Computed values

vdW-DF2 run on La₂Au₃Zn₄Ga (space group P4̄m2), In_Zn defect (site 1 of 3), 1/16 substitution finished: density of states within about 0.4 eV of the Fermi level = 0.638 states/eV per atom
r2SCAN+SOC run on PrRu₂P₂ (space group I4/mmm), Y_Pr defect, 1/5 substitution finished: density of states within about 0.4 eV of the Fermi level = 0.569 states/eV per atom, net spin moment of the cell = 8.956 μB, largest spin moment on one atom = 1.966 μB, largest orbital moment on one atom, in size = 0.447 μB
r2SCAN meta-GGA run on La₂Cu₆P₃ (space group P31m) finished: density of states within about 0.4 eV of the Fermi level = 0.403 states/eV per atom
HSE06 hybrid DFT run on Hf4CuZn3 (space group P4/mmm), neutral Hf-on-Cu antisite, 32-atom cell finished: density of states within about 0.4 eV of the Fermi level = 0.575 states/eV per atom
r2SCAN meta-GGA run on La₂RhAs₂ (space group P6₃/mmc), Ru_Rh defect, 1/6 substitution finished: density of states within about 0.4 eV of the Fermi level = 0.454 states/eV per atom
DFT (PBEsol) run on Sc5RuNi2 (space group I4/mcm), neutral N interstitial, 32-atom cell finished: density of states within about 0.4 eV of the Fermi level = 0.888 states/eV per atom
r2SCAN+D3(BJ)-ATM run on CaIr₂Al₉ (space group P6/mmm), Cu_Ir defect, doped with 16.7% copper finished: density of states within about 0.4 eV of the Fermi level = 0.236 states/eV per atom
HSE06 hybrid DFT run on Heusler ScPd₂In (space group Fm3̄m) finished: density of states within about 0.4 eV of the Fermi level = 0.402 states/eV per atom
DFT (PBEsol) run on PtPd3Ga4 (space group R3) finished: density of states within about 0.4 eV of the Fermi level = 0.259 states/eV per atom
sX-LDA run on NbO (space group Pm3̄m) finished: density of states within about 0.4 eV of the Fermi level = 0.291 states/eV per atom
DFT (PBEsol) run on NbNi₂Te₂Se (space group P2₁/m) finished: density of states within about 0.4 eV of the Fermi level = 0.609 states/eV per atom
DFT (PBEsol) run on Ti₂MoSi₂ (space group P4/mbm), V_Mo⁰ defect, periodic cell with 40 atoms finished: density of states within about 0.4 eV of the Fermi level = 0.531 states/eV per atom